Within binary-encounter-Bethe (BEB) theory on G0W0 levels//ωB97X-D3(BJ), gaseous Si(OMe)3(OAc) (name: (acetato)trimethoxysilane) (remark: not checked against measurements) is found to have an electron-impact total ionization cross section (TICS) at 12 eV of 0.274 Å², an electron-impact total ionization cross section (TICS) at 15 eV of 1.98 Å², an electron-impact total ionization cross section (TICS) at 20 eV of 6.73 Å², an electron-impact total ionization cross section (TICS) at 30 eV of 14.6 Å², an electron-impact total ionization cross section (TICS) at 50 eV of 21.9 Å² and an electron-impact total ionization cross section (TICS) at 70 eV of 24.1 Å².

Within r²SCAN on HSE06 geometries, a nearest-neighbor O_{i}–Zr_{Hf} pair in m-HfO2 (charge +1, spin 1/2, about C1 symmetry, nucleus: Zr with 8 O at 2.10 to 2.29 Å, part of the defect, 2.18 Å from the atom with the most spin) (remark: this charge is never the stable one; the isotropic part is numerically unsure by about 3 MHz; the isotropic part lacks core polarization; in a test radical the isotropic part was over 25% off the all-electron value) is found to have an a_iso(⁹¹Zr) of 8.72 MHz.